Relaxed structures from a DFT study of Sn at the coincidence interface of Ir(111) with N-terminated TiN(111)

They can include metastable forms and reference structures, such as a clean host or a free molecule. Learned potentials proposed many of the starting structures, and made any amorphous part.

A slab (Ir92N52SnTi39), relaxed in r2SCAN with the first 42 atoms held:
184
Lattice="10.8748 0 0 -5.4374 9.4178 0 0 0 32.82" pbc="T T F"
Ti 7.55 0.943 12.436
Ti 2.505 2.425 12.401
Ti 5.468 3.04 12.425
Ti 3.389 5.272 12.439
Ti 1.255 7.512 12.445
Ti 4.16 8.182 12.442
Ti -3.866 8.955 12.449
Ti 4.538 0.226 12.466
Ti -0.409 1.743 12.467
Ti 8.428 3.881 12.514
Ti 0.479 4.67 12.451
Ti 6.262 5.952 12.511
Ti -1.74 6.808 12.533
N 2.851 0.74 13.329
N 0.884 2.955 13.33
N 3.794 3.553 13.324
N 10.812 0.065 13.394
N 5.825 1.366 13.387
N 6.695 4.219 13.409
N -1.159 5.136 13.415
N 1.765 5.807 13.392
N 4.616 6.474 13.442
N -3.465 7.292 13.416
N -0.461 7.974 13.44
N 8.801 2.199 13.454
N 2.506 8.688 13.609
Ir -0.15 0.739 15.307
Ir 2.589 0.84 15.314
Ir 7.947 0.832 15.347
Ir 5.299 0.951 15.302
Ir -1.645 3.09 15.284
Ir 1.109 3.146 15.314
Ir 3.842 3.274 15.309
Ir 6.533 3.368 15.304
Ir -0.319 5.431 15.304
Ir 2.393 5.567 15.305
Ir 5.172 5.687 15.282
Ir -4.112 7.881 15.308
Ir -1.414 7.909 15.284
Ir 1.184 7.924 15.351
Ir 3.858 7.929 15.352
Ir -2.922 5.562 15.462
N 2.925 0.715 6.503
N 5.857 1.442 6.509
N 8.78 2.173 6.516
N 0.831 2.898 6.504
N 3.767 3.619 6.5
N 6.696 4.344 6.516
N -1.258 5.071 6.519
N 1.671 5.795 6.51
N 4.605 6.517 6.514
N -3.348 7.238 6.519
N -0.422 7.961 6.517
N 2.509 8.69 6.511
N 5.434 9.413 6.511
Ti 1.253 1.207 7.239
Ti 4.18 1.926 7.234
Ti 2.092 4.101 7.235
Ti 5.021 4.828 7.249
Ti 2.931 7 7.25
Ti 9.198 0.483 7.252
Ti 7.104 2.654 7.256
Ti -0.842 3.379 7.255
Ti -2.929 5.551 7.267
Ti 0.001 6.269 7.26
Ti 5.859 7.729 7.258
Ti -2.092 8.445 7.256
Ti 0.834 9.168 7.251
N 4.594 0.233 8.787
N 7.529 0.962 8.792
N -0.42 1.693 8.787
N 2.508 2.41 8.777
N 5.444 3.137 8.788
N 8.366 3.868 8.807
N 0.41 4.591 8.793
N 3.35 5.306 8.782
N 6.28 6.03 8.807
N -1.682 6.755 8.811
N 1.252 7.483 8.793
N 4.181 8.206 8.792
N -3.767 8.923 8.794
Ti 10.839 0.027 9.909
Ti 2.919 0.707 9.874
Ti 5.849 1.399 9.902
Ti 8.75 2.167 9.926
Ti 0.819 2.911 9.877
Ti 3.782 3.621 9.865
Ti 6.695 4.334 9.918
Ti -1.253 5.077 9.928
Ti 1.712 5.805 9.904
Ti 4.616 6.545 9.922
Ti -3.357 7.245 9.926
Ti -0.401 7.939 9.931
Ti 2.511 8.686 9.914
N 9.194 0.479 11.139
N 1.239 1.211 11.084
N 4.182 1.914 11.077
N 7.116 2.635 11.123
N -0.84 3.385 11.118
N 2.102 4.109 11.08
N 5.026 4.821 11.108
N 0.012 6.288 11.13
N 2.932 7.006 11.136
N 5.836 7.729 11.127
N -2.101 8.445 11.119
N 0.84 9.166 11.138
N -2.93 5.551 11.16
Ir 1.195 0.069 17.505
Ir 3.902 0.08 17.517
Ir 6.59 0.082 17.527
Ir 9.327 0.067 17.527
Ir -0.204 2.394 17.514
Ir 2.515 2.421 17.496
Ir 7.922 2.41 17.499
Ir 5.214 2.455 17.501
Ir -1.569 4.728 17.542
Ir 1.135 4.744 17.504
Ir 3.849 4.791 17.508
Ir 6.552 4.807 17.538
Ir -0.174 7.115 17.513
Ir 2.507 7.118 17.53
Ir -2.873 7.15 17.544
Ir 5.239 7.163 17.499
Ir 1.161 1.635 19.735
Ir 3.876 1.644 19.742
Ir 6.589 1.646 19.712
Ir 9.303 1.63 19.734
Ir -0.211 3.992 19.736
Ir 2.512 3.989 19.731
Ir 5.235 3.997 19.741
Ir 7.947 3.991 19.729
Ir -1.567 6.346 19.748
Ir 1.159 6.341 19.733
Ir 6.589 6.347 19.73
Ir 3.872 6.352 19.73
Ir -2.917 8.692 19.74
Ir -0.189 8.708 19.747
Ir 2.517 8.697 19.718
Ir 5.24 8.7 19.712
Ir 7.961 0.855 21.949
Ir 6.581 3.21 21.949
Ir -4.275 7.923 21.947
Ir 3.878 7.91 21.949
Ir -0.209 0.851 21.956
Ir 2.507 0.865 21.952
Ir 5.242 0.852 21.965
Ir -1.571 3.203 21.962
Ir 1.166 3.207 21.959
Ir 3.875 3.2 21.969
Ir -0.199 5.542 21.95
Ir -2.919 5.562 21.96
Ir 2.515 5.569 21.964
Ir 5.237 5.564 21.969
Ir -1.562 7.913 21.982
Ir 1.163 7.919 21.968
Ir 1.143 0.073 24.138
Ir -1.568 4.762 24.144
Ir 1.166 4.793 24.136
Ir -2.912 7.138 24.145
Ir 3.903 0.061 24.157
Ir 6.602 0.071 24.168
Ir 9.306 0.077 24.17
Ir -0.233 2.407 24.194
Ir 2.534 2.419 24.151
Ir 7.953 2.41 24.172
Ir 5.234 2.452 24.198
Ir 3.882 4.783 24.189
Ir 6.549 4.771 24.18
Ir 2.543 7.117 24.193
Ir 5.211 7.099 24.172
Ir -0.193 7.15 24.153
Ir 1.19 1.601 26.296
Ir 3.866 1.682 26.316
Ir 6.595 1.735 26.306
Ir 2.386 3.917 26.288
Ir -0.218 4.039 26.296
Ir 7.912 3.959 26.285
Ir -1.595 6.29 26.34
Ir 1.193 6.318 26.312
Ir 6.683 6.4 26.288
Ir 2.603 8.648 26.305
Ir -2.986 8.698 26.343
Ir 5.188 8.684 26.284
Sn -0.205 8.699 26.847

A slab (Ir92N52SnTi39), relaxed in r2SCAN with the first 42 atoms held:
184
Lattice="10.8748 0 0 -5.4374 9.4178 0 0 0 32.82" pbc="T T F"
Ti 7.55 0.943 12.436
Ti 2.505 2.425 12.401
Ti 5.468 3.04 12.425
Ti 3.389 5.272 12.439
Ti 1.255 7.512 12.445
Ti 4.16 8.182 12.442
Ti -3.866 8.955 12.449
Ti 4.538 0.226 12.466
Ti -0.409 1.743 12.467
Ti 8.428 3.881 12.514
Ti 0.479 4.67 12.451
Ti 6.262 5.952 12.511
Ti -1.74 6.808 12.533
N 2.851 0.74 13.329
N 0.884 2.955 13.33
N 3.794 3.553 13.324
N 10.812 0.065 13.394
N 5.825 1.366 13.387
N 6.695 4.219 13.409
N -1.159 5.136 13.415
N 1.765 5.807 13.392
N 4.616 6.474 13.442
N -3.465 7.292 13.416
N -0.461 7.974 13.44
N 8.801 2.199 13.454
N 2.506 8.688 13.609
Ir -0.15 0.739 15.307
Ir 2.589 0.84 15.314
Ir 7.947 0.832 15.347
Ir 5.299 0.951 15.302
Ir -1.645 3.09 15.284
Ir 1.109 3.146 15.314
Ir 3.842 3.274 15.309
Ir 6.533 3.368 15.304
Ir -0.319 5.431 15.304
Ir 2.393 5.567 15.305
Ir 5.172 5.687 15.282
Ir -4.112 7.881 15.308
Ir -1.414 7.909 15.284
Ir 1.184 7.924 15.351
Ir 3.858 7.929 15.352
Ir -2.922 5.562 15.462
N 2.925 0.716 6.503
N 5.857 1.443 6.509
N 8.78 2.174 6.516
N 0.831 2.898 6.504
N 3.767 3.619 6.5
N 6.696 4.344 6.516
N -1.258 5.071 6.519
N 1.671 5.795 6.51
N 4.605 6.518 6.513
N -3.348 7.238 6.518
N -0.422 7.961 6.517
N 2.508 8.69 6.511
N 5.434 9.414 6.511
Ti 1.253 1.207 7.238
Ti 4.18 1.926 7.234
Ti 2.092 4.101 7.235
Ti 5.021 4.829 7.249
Ti 2.931 7 7.249
Ti 9.198 0.482 7.251
Ti 7.103 2.654 7.256
Ti -0.842 3.379 7.256
Ti -2.929 5.551 7.267
Ti 0 6.27 7.261
Ti 5.859 7.729 7.258
Ti -2.092 8.445 7.256
Ti 0.834 9.168 7.251
N 4.594 0.233 8.786
N 7.529 0.962 8.792
N -0.42 1.693 8.787
N 2.508 2.411 8.777
N 5.444 3.137 8.788
N 8.366 3.869 8.807
N 0.41 4.591 8.793
N 3.35 5.306 8.782
N 6.28 6.029 8.806
N -1.681 6.755 8.811
N 1.251 7.483 8.793
N 4.181 8.206 8.791
N -3.767 8.924 8.793
Ti 10.839 0.026 9.908
Ti 2.92 0.706 9.873
Ti 5.849 1.399 9.902
Ti 8.75 2.166 9.927
Ti 0.819 2.911 9.877
Ti 3.782 3.62 9.864
Ti 6.696 4.333 9.919
Ti -1.254 5.076 9.928
Ti 1.711 5.804 9.905
Ti 4.616 6.543 9.921
Ti -3.357 7.245 9.926
Ti -0.401 7.939 9.931
Ti 2.511 8.684 9.913
N 9.194 0.479 11.139
N 1.239 1.21 11.084
N 4.182 1.914 11.077
N 7.115 2.635 11.123
N -0.84 3.385 11.118
N 2.101 4.108 11.08
N 5.026 4.822 11.108
N 0.012 6.288 11.13
N 2.932 7.006 11.136
N 5.836 7.729 11.126
N -2.102 8.445 11.119
N 0.84 9.165 11.138
N -2.93 5.551 11.159
Ir 1.197 0.066 17.503
Ir 3.901 0.076 17.518
Ir 6.591 0.082 17.529
Ir 9.327 0.066 17.526
Ir -0.203 2.395 17.504
Ir 2.517 2.421 17.495
Ir 7.919 2.411 17.498
Ir 5.213 2.456 17.502
Ir -1.572 4.73 17.542
Ir 1.136 4.746 17.503
Ir 3.849 4.79 17.508
Ir 6.555 4.808 17.539
Ir -0.177 7.114 17.514
Ir 2.508 7.116 17.53
Ir 5.241 7.163 17.501
Ir -2.874 7.148 17.555
Ir 1.157 1.64 19.723
Ir 3.875 1.648 19.739
Ir 6.592 1.646 19.715
Ir 9.309 1.633 19.72
Ir -0.207 3.984 19.725
Ir 2.511 3.988 19.741
Ir 5.235 3.996 19.742
Ir 7.948 3.987 19.73
Ir 1.161 6.34 19.73
Ir 6.588 6.345 19.74
Ir 3.872 6.351 19.732
Ir -2.92 8.7 19.749
Ir -0.188 8.707 19.743
Ir 2.52 8.698 19.719
Ir 5.237 8.7 19.713
Ir -1.56 6.34 19.758
Ir -0.209 0.852 21.943
Ir 2.516 0.85 21.95
Ir 5.239 0.852 21.956
Ir 7.956 0.853 21.952
Ir -1.568 3.202 21.95
Ir 1.162 3.205 21.959
Ir 3.871 3.2 21.973
Ir 6.579 3.212 21.956
Ir -2.92 5.56 21.969
Ir -0.206 5.556 21.951
Ir 2.513 5.566 21.967
Ir 5.247 5.57 21.961
Ir -4.278 7.922 21.955
Ir -1.561 7.912 21.983
Ir 1.163 7.917 21.961
Ir 3.879 7.906 21.956
Ir 1.145 0.08 24.147
Ir 3.885 0.083 24.15
Ir -2.921 7.133 24.147
Ir -0.183 7.127 24.147
Ir 6.608 0.077 24.153
Ir 9.317 0.07 24.165
Ir -0.219 2.413 24.191
Ir 2.527 2.443 24.166
Ir 7.953 2.422 24.168
Ir 5.227 2.466 24.197
Ir -1.561 4.76 24.151
Ir 1.18 4.777 24.152
Ir 3.882 4.781 24.165
Ir 6.547 4.775 24.202
Ir 2.553 7.106 24.193
Ir 5.213 7.095 24.196
Ir 3.881 1.55 26.33
Ir 1.117 1.626 26.301
Ir 6.637 1.673 26.285
Ir 7.935 3.945 26.287
Ir -0.234 3.963 26.299
Ir -1.547 6.325 26.328
Ir 1.085 6.391 26.328
Ir 6.708 6.414 26.295
Ir -2.93 8.722 26.329
Ir -0.167 8.718 26.327
Ir 2.572 8.718 26.284
Ir 5.186 8.71 26.286
Sn 2.633 4.059 26.635

A slab (Ir92N52SnTi39), relaxed in r2SCAN with the first 42 atoms held:
184
Lattice="10.8748 0 0 -5.4374 9.4178 0 0 0 32.82" pbc="T T F"
Ti 7.55 0.943 12.436
Ti 2.505 2.425 12.401
Ti 5.468 3.04 12.425
Ti 3.389 5.272 12.439
Ti 1.255 7.512 12.445
Ti 4.16 8.182 12.442
Ti -3.866 8.955 12.449
Ti 4.538 0.226 12.466
Ti -0.409 1.743 12.467
Ti 8.428 3.881 12.514
Ti 0.479 4.67 12.451
Ti 6.262 5.952 12.511
Ti -1.74 6.808 12.533
N 2.851 0.74 13.329
N 0.884 2.955 13.33
N 3.794 3.553 13.324
N 10.812 0.065 13.394
N 5.825 1.366 13.387
N 6.695 4.219 13.409
N -1.159 5.136 13.415
N 1.765 5.807 13.392
N 4.616 6.474 13.442
N -3.465 7.292 13.416
N -0.461 7.974 13.44
N 8.801 2.199 13.454
N 2.506 8.688 13.609
Ir -0.15 0.739 15.307
Ir 2.589 0.84 15.314
Ir 7.947 0.832 15.347
Ir 5.299 0.951 15.302
Ir -1.645 3.09 15.284
Ir 1.109 3.146 15.314
Ir 3.842 3.274 15.309
Ir 6.533 3.368 15.304
Ir -0.319 5.431 15.304
Ir 2.393 5.567 15.305
Ir 5.172 5.687 15.282
Ir -4.112 7.881 15.308
Ir -1.414 7.909 15.284
Ir 1.184 7.924 15.351
Ir 3.858 7.929 15.352
Ir -2.922 5.562 15.462
Sn -3.761 8.912 4.918
N 2.865 0.657 6.445
N -5.362 9.387 6.449
N 5.844 1.441 6.492
N 8.786 2.161 6.499
N 0.832 2.879 6.521
N 3.766 3.599 6.486
N 6.702 4.352 6.499
N -1.271 5.078 6.503
N 1.672 5.793 6.5
N 4.621 6.523 6.528
N -3.368 7.313 6.458
N -0.436 7.967 6.531
N 2.525 8.695 6.493
Ti 9.204 0.481 7.242
Ti 4.175 1.914 7.224
Ti 7.102 2.652 7.261
Ti -0.857 3.385 7.274
Ti 2.097 4.107 7.255
Ti 5.019 4.81 7.266
Ti -2.932 5.554 7.256
Ti 0.008 6.259 7.278
Ti 2.925 6.997 7.267
Ti 0.852 9.173 7.266
Ti 1.236 1.264 7.378
Ti 5.817 7.685 7.4
Ti -2.026 8.422 7.405
N 5.439 3.134 8.75
N 4.584 0.234 8.755
N 7.534 0.956 8.751
N -0.415 1.681 8.755
N 2.507 2.394 8.75
N 8.365 3.872 8.767
N 0.407 4.596 8.771
N 3.347 5.299 8.759
N 6.285 6.04 8.776
N -1.693 6.763 8.779
N 1.259 7.483 8.77
N 4.192 8.21 8.761
N -3.769 8.922 8.819
Ti 10.841 0.022 9.94
Ti 2.912 0.704 9.919
Ti 5.853 1.391 9.905
Ti 8.756 2.169 9.925
Ti 0.808 2.932 9.911
Ti 3.777 3.608 9.871
Ti 6.693 4.33 9.92
Ti -1.258 5.096 9.935
Ti 1.711 5.807 9.91
Ti 2.523 8.683 9.919
Ti 4.602 6.525 9.953
Ti -3.367 7.243 9.966
Ti -0.386 7.943 9.954
N 9.188 0.482 11.14
N 1.238 1.218 11.094
N 4.186 1.916 11.078
N 7.116 2.634 11.114
N -0.842 3.384 11.115
N 2.101 4.107 11.079
N 5.026 4.817 11.104
N 0.014 6.288 11.132
N 2.93 7.004 11.139
N 5.832 7.724 11.138
N -2.096 8.445 11.128
N 0.842 9.168 11.138
N -2.93 5.546 11.159
Ir 1.195 0.067 17.503
Ir 3.9 0.076 17.518
Ir 6.59 0.082 17.527
Ir 9.327 0.064 17.526
Ir -0.204 2.393 17.503
Ir 2.517 2.42 17.493
Ir 7.918 2.41 17.497
Ir 5.213 2.455 17.501
Ir -1.571 4.727 17.542
Ir 1.134 4.745 17.501
Ir 3.85 4.791 17.506
Ir 6.555 4.808 17.541
Ir -0.178 7.114 17.513
Ir 2.505 7.117 17.53
Ir 5.241 7.163 17.502
Ir -2.872 7.149 17.555
Ir 1.157 1.641 19.723
Ir 3.873 1.65 19.739
Ir 6.591 1.645 19.714
Ir 9.309 1.633 19.72
Ir -0.207 3.985 19.726
Ir 2.512 3.989 19.736
Ir 5.235 3.997 19.74
Ir 7.948 3.987 19.732
Ir 1.161 6.337 19.731
Ir 6.585 6.342 19.748
Ir 3.872 6.351 19.728
Ir -2.923 8.701 19.748
Ir -0.193 8.705 19.739
Ir 2.519 8.698 19.719
Ir 5.237 8.7 19.714
Ir -1.562 6.337 19.758
Ir -0.208 0.856 21.946
Ir 5.237 0.848 21.952
Ir 2.513 0.856 21.957
Ir 7.955 0.852 21.951
Ir -1.565 3.201 21.953
Ir 1.165 3.206 21.956
Ir 3.87 3.196 21.966
Ir 6.581 3.208 21.954
Ir -2.919 5.557 21.969
Ir -0.202 5.55 21.958
Ir 2.508 5.566 21.962
Ir 5.242 5.567 21.968
Ir -4.279 7.925 21.956
Ir -1.561 7.912 21.993
Ir 1.159 7.917 21.957
Ir 3.876 7.91 21.954
Ir 1.139 0.082 24.147
Ir 3.874 0.077 24.141
Ir 6.607 0.077 24.145
Ir 3.877 4.778 24.134
Ir -2.932 7.127 24.144
Ir -0.194 7.122 24.138
Ir 9.313 0.07 24.167
Ir -0.204 2.422 24.175
Ir 7.951 2.42 24.172
Ir 2.536 2.474 24.21
Ir 5.211 2.469 24.194
Ir -1.564 4.754 24.153
Ir 1.209 4.769 24.195
Ir 6.54 4.77 24.199
Ir 2.546 7.091 24.19
Ir 5.205 7.094 24.192
Ir 3.877 1.517 26.296
Ir 1.133 1.67 26.283
Ir 6.621 1.667 26.279
Ir -0.187 3.957 26.281
Ir 7.933 3.951 26.28
Ir -1.561 6.324 26.321
Ir 1.054 6.406 26.293
Ir 6.698 6.41 26.293
Ir -2.94 8.712 26.323
Ir -0.179 8.713 26.321
Ir 2.557 8.709 26.278
Ir 5.189 8.708 26.279

A slab (Ir92N52SnTi39), relaxed in r2SCAN with the first 42 atoms held:
184
Lattice="10.8748 0 0 -5.4374 9.4178 0 0 0 32.82" pbc="T T F"
Ti 7.55 0.943 12.436
Ti 2.505 2.425 12.401
Ti 5.468 3.04 12.425
Ti 3.389 5.272 12.439
Ti 1.255 7.512 12.445
Ti 4.16 8.182 12.442
Ti -3.866 8.955 12.449
Ti 4.538 0.226 12.466
Ti -0.409 1.743 12.467
Ti 8.428 3.881 12.514
Ti 0.479 4.67 12.451
Ti 6.262 5.952 12.511
Ti -1.74 6.808 12.533
N 2.851 0.74 13.329
N 0.884 2.955 13.33
N 3.794 3.553 13.324
N 10.812 0.065 13.394
N 5.825 1.366 13.387
N 6.695 4.219 13.409
N -1.159 5.136 13.415
N 1.765 5.807 13.392
N 4.616 6.474 13.442
N -3.465 7.292 13.416
N -0.461 7.974 13.44
N 8.801 2.199 13.454
N 2.506 8.688 13.609
Ir -0.15 0.739 15.307
Ir 2.589 0.84 15.314
Ir 7.947 0.832 15.347
Ir 5.299 0.951 15.302
Ir -1.645 3.09 15.284
Ir 1.109 3.146 15.314
Ir 3.842 3.274 15.309
Ir 6.533 3.368 15.304
Ir -0.319 5.431 15.304
Ir 2.393 5.567 15.305
Ir 5.172 5.687 15.282
Ir -4.112 7.881 15.308
Ir -1.414 7.909 15.284
Ir 1.184 7.924 15.351
Ir 3.858 7.929 15.352
Ir -2.922 5.562 15.462
Sn 2.505 2.409 4.909
N 2.905 0.796 6.444
N 0.91 2.873 6.444
N 3.706 3.562 6.441
N 0.012 0.003 6.525
N 5.842 1.451 6.523
N 8.796 2.18 6.499
N 6.683 4.344 6.499
N -1.253 5.06 6.502
N 1.67 5.777 6.524
N 4.603 6.5 6.497
N -3.342 7.248 6.502
N -0.437 7.97 6.5
N 2.508 8.689 6.5
Ti -0.837 3.378 7.246
Ti 5.016 4.823 7.24
Ti -2.094 8.45 7.247
Ti 9.188 0.48 7.27
Ti 7.118 2.662 7.272
Ti -2.929 5.551 7.271
Ti -0.015 6.278 7.276
Ti 2.934 7.008 7.268
Ti 5.858 7.711 7.274
Ti 0.84 9.16 7.269
Ti 1.207 1.163 7.383
Ti 4.24 1.908 7.379
Ti 2.076 4.162 7.38
N 4.583 0.241 8.756
N 7.536 0.961 8.768
N -0.408 1.698 8.756
N 2.507 2.41 8.805
N 5.431 3.135 8.757
N 8.371 3.864 8.766
N 0.418 4.581 8.762
N 3.348 5.293 8.752
N 6.274 6.027 8.765
N -1.681 6.761 8.77
N 1.248 7.489 8.769
N 4.177 8.2 8.768
N -3.763 8.935 8.763
Ti 10.827 0.007 9.936
Ti 2.917 0.708 9.915
Ti 5.87 1.399 9.931
Ti 8.766 2.163 9.928
Ti 0.822 2.912 9.917
Ti 3.78 3.618 9.907
Ti 6.7 4.326 9.921
Ti -1.251 5.085 9.93
Ti 1.701 5.824 9.934
Ti 4.603 6.531 9.924
Ti -3.366 7.241 9.928
Ti -0.407 7.956 9.933
Ti 2.51 8.685 9.921
N 9.193 0.478 11.142
N 1.235 1.208 11.094
N 4.186 1.911 11.088
N 7.118 2.637 11.12
N -0.843 3.387 11.118
N 2.1 4.114 11.091
N 5.031 4.823 11.108
N -2.93 5.551 11.147
N 0.009 6.289 11.126
N 2.931 7.007 11.139
N 5.837 7.726 11.123
N -2.102 8.441 11.118
N 0.84 9.166 11.141
Ir 1.195 0.067 17.503
Ir 3.9 0.076 17.518
Ir 6.59 0.082 17.527
Ir 9.326 0.064 17.526
Ir -0.204 2.393 17.503
Ir 2.517 2.42 17.493
Ir 7.918 2.41 17.497
Ir 5.213 2.455 17.501
Ir -1.571 4.727 17.542
Ir 1.134 4.745 17.501
Ir 3.85 4.791 17.505
Ir 6.555 4.808 17.541
Ir -0.178 7.114 17.514
Ir 2.506 7.117 17.53
Ir 5.241 7.163 17.502
Ir -2.872 7.149 17.555
Ir 1.157 1.641 19.723
Ir 3.873 1.65 19.739
Ir 6.591 1.645 19.714
Ir 9.309 1.633 19.72
Ir -0.207 3.985 19.726
Ir 2.512 3.989 19.736
Ir 5.235 3.996 19.739
Ir 7.948 3.987 19.732
Ir 1.161 6.337 19.731
Ir 6.584 6.342 19.749
Ir 3.872 6.351 19.728
Ir -2.923 8.701 19.748
Ir -0.193 8.705 19.739
Ir 2.519 8.698 19.719
Ir 5.237 8.7 19.714
Ir -1.562 6.337 19.758
Ir -0.208 0.856 21.946
Ir 5.237 0.848 21.951
Ir 2.513 0.856 21.957
Ir 7.954 0.852 21.951
Ir -1.566 3.201 21.953
Ir 1.165 3.206 21.956
Ir 3.87 3.196 21.966
Ir 6.581 3.208 21.954
Ir -0.202 5.55 21.958
Ir -2.92 5.557 21.969
Ir 2.508 5.566 21.961
Ir 5.242 5.567 21.967
Ir -4.279 7.925 21.956
Ir -1.562 7.912 21.993
Ir 1.159 7.917 21.957
Ir 3.875 7.91 21.954
Ir 1.139 0.082 24.147
Ir 3.873 0.077 24.141
Ir 6.607 0.077 24.145
Ir 3.877 4.778 24.134
Ir -2.932 7.127 24.144
Ir -0.195 7.122 24.138
Ir 9.313 0.07 24.167
Ir -0.204 2.422 24.175
Ir 7.951 2.42 24.172
Ir 2.536 2.474 24.21
Ir 5.211 2.469 24.194
Ir -1.564 4.754 24.153
Ir 1.208 4.769 24.195
Ir 6.54 4.77 24.199
Ir 2.546 7.091 24.19
Ir 5.204 7.094 24.192
Ir 3.876 1.517 26.296
Ir 1.133 1.669 26.283
Ir 6.621 1.667 26.279
Ir -0.187 3.957 26.281
Ir 7.933 3.95 26.279
Ir -1.562 6.324 26.321
Ir 1.053 6.406 26.293
Ir 6.697 6.41 26.293
Ir -2.941 8.712 26.323
Ir -0.179 8.713 26.321
Ir 2.557 8.709 26.278
Ir 5.189 8.707 26.279

A slab (Ir92N52SnTi39), relaxed in r2SCAN with the first 42 atoms held:
184
Lattice="10.8748 0 0 -5.4374 9.4178 0 0 0 32.82" pbc="T T F"
Ti 7.55 0.943 12.436
Ti 2.505 2.425 12.401
Ti 5.468 3.04 12.425
Ti 3.389 5.272 12.439
Ti 1.255 7.512 12.445
Ti 4.16 8.182 12.442
Ti -3.866 8.955 12.449
Ti 4.538 0.226 12.466
Ti -0.409 1.743 12.467
Ti 8.428 3.881 12.514
Ti 0.479 4.67 12.451
Ti 6.262 5.952 12.511
Ti -1.74 6.808 12.533
N 2.851 0.74 13.329
N 0.884 2.955 13.33
N 3.794 3.553 13.324
N 10.812 0.065 13.394
N 5.825 1.366 13.387
N 6.695 4.219 13.409
N -1.159 5.136 13.415
N 1.765 5.807 13.392
N 4.616 6.474 13.442
N -3.465 7.292 13.416
N -0.461 7.974 13.44
N 8.801 2.199 13.454
N 2.506 8.688 13.609
Ir -0.15 0.739 15.307
Ir 2.589 0.84 15.314
Ir 7.947 0.832 15.347
Ir 5.299 0.951 15.302
Ir -1.645 3.09 15.284
Ir 1.109 3.146 15.314
Ir 3.842 3.274 15.309
Ir 6.533 3.368 15.304
Ir -0.319 5.431 15.304
Ir 2.393 5.567 15.305
Ir 5.172 5.687 15.282
Ir -4.112 7.881 15.308
Ir -1.414 7.909 15.284
Ir 1.184 7.924 15.351
Ir 3.858 7.929 15.352
Ir -2.922 5.562 15.462
Sn 4.187 1.922 4.886
N 0.013 0.005 6.497
N 3.001 0.785 6.453
N 5.767 1.468 6.457
N 8.77 2.178 6.5
N 0.849 2.892 6.486
N 3.795 3.52 6.452
N 6.689 4.334 6.497
N -1.255 5.07 6.509
N 1.678 5.777 6.495
N 4.611 6.502 6.499
N -3.332 7.248 6.505
N -0.421 7.973 6.496
N 2.5 8.694 6.495
Ti 1.258 1.211 7.243
Ti 2.095 4.093 7.241
Ti 9.201 0.483 7.253
Ti 7.104 2.659 7.259
Ti -0.845 3.377 7.264
Ti 5.028 4.828 7.255
Ti -2.922 5.556 7.274
Ti 0.008 6.262 7.267
Ti 2.934 6.998 7.251
Ti 5.866 7.729 7.26
Ti -2.079 8.444 7.262
Ti 0.837 9.161 7.256
Ti 4.192 1.921 7.63
N 4.596 0.228 8.78
N 7.516 0.964 8.761
N -0.416 1.691 8.755
N 2.509 2.411 8.776
N 5.447 3.133 8.783
N 8.369 3.862 8.775
N 0.417 4.594 8.763
N 3.355 5.292 8.751
N 6.277 6.029 8.775
N -1.685 6.757 8.78
N 1.255 7.487 8.759
N 4.182 8.206 8.761
N -3.755 8.934 8.764
Ti 10.834 0.021 9.907
Ti 2.89 0.677 9.94
Ti 8.771 2.169 9.924
Ti 0.845 2.908 9.882
Ti 3.772 3.66 9.931
Ti 6.684 4.309 9.925
Ti -1.254 5.079 9.929
Ti 1.696 5.822 9.902
Ti 4.613 6.547 9.918
Ti -3.365 7.222 9.925
Ti -0.411 7.969 9.933
Ti 2.515 8.686 9.914
Ti 5.885 1.393 9.96
N 9.197 0.479 11.133
N 1.23 1.212 11.091
N 4.181 1.913 11.096
N 7.126 2.637 11.13
N -0.848 3.387 11.112
N 2.096 4.117 11.086
N 5.03 4.83 11.117
N 0.017 6.279 11.123
N 2.931 7.008 11.13
N 5.835 7.728 11.12
N -2.105 8.436 11.127
N 0.845 9.156 11.15
N -2.921 5.558 11.153
Ir 1.195 0.067 17.503
Ir 3.901 0.076 17.518
Ir 6.59 0.082 17.527
Ir 9.327 0.064 17.525
Ir -0.204 2.393 17.503
Ir 2.517 2.42 17.493
Ir 7.919 2.41 17.497
Ir 5.213 2.455 17.501
Ir -1.571 4.726 17.541
Ir 1.134 4.745 17.501
Ir 3.85 4.791 17.505
Ir 6.555 4.808 17.542
Ir -0.177 7.114 17.514
Ir 2.506 7.117 17.53
Ir 5.241 7.163 17.501
Ir -2.871 7.149 17.555
Ir 1.157 1.641 19.723
Ir 3.873 1.65 19.739
Ir 6.592 1.645 19.714
Ir 9.309 1.633 19.721
Ir -0.206 3.985 19.726
Ir 2.512 3.989 19.736
Ir 5.235 3.997 19.739
Ir 7.949 3.987 19.732
Ir 1.162 6.337 19.731
Ir 6.585 6.342 19.749
Ir 3.872 6.351 19.728
Ir -2.922 8.701 19.748
Ir -0.192 8.705 19.739
Ir 2.519 8.698 19.719
Ir 5.238 8.701 19.714
Ir -1.561 6.337 19.758
Ir -0.207 0.856 21.946
Ir 5.238 0.848 21.951
Ir 2.513 0.857 21.957
Ir 7.955 0.852 21.951
Ir -1.565 3.202 21.953
Ir 1.165 3.206 21.956
Ir 3.871 3.196 21.966
Ir 6.582 3.208 21.954
Ir -2.919 5.557 21.969
Ir -0.201 5.55 21.958
Ir 2.509 5.567 21.961
Ir 5.242 5.567 21.968
Ir -4.278 7.925 21.955
Ir -1.561 7.913 21.993
Ir 1.16 7.917 21.957
Ir 3.876 7.91 21.953
Ir 1.14 0.082 24.147
Ir 3.874 0.077 24.141
Ir 6.608 0.077 24.145
Ir 3.878 4.779 24.134
Ir -2.931 7.127 24.144
Ir -0.194 7.122 24.138
Ir 9.314 0.07 24.167
Ir -0.203 2.422 24.175
Ir 7.952 2.421 24.172
Ir 2.537 2.474 24.21
Ir 5.212 2.469 24.195
Ir -1.563 4.755 24.153
Ir 1.209 4.769 24.195
Ir 6.541 4.77 24.199
Ir 2.547 7.091 24.19
Ir 5.205 7.095 24.192
Ir 3.878 1.517 26.296
Ir 1.134 1.67 26.283
Ir 6.622 1.668 26.279
Ir -0.186 3.957 26.281
Ir 7.934 3.951 26.279
Ir -1.56 6.324 26.321
Ir 1.055 6.406 26.293
Ir 6.699 6.41 26.293
Ir -2.939 8.712 26.323
Ir -0.178 8.713 26.321
Ir 2.558 8.709 26.278
Ir 5.19 8.708 26.279
